Task: estimate the DFT-LDA result for a sheet of CdCl2-type CoCl2 [R-3m] (2 layers).
Answer: total magnetic moment per atom 1.00 Bohr magnetons per atom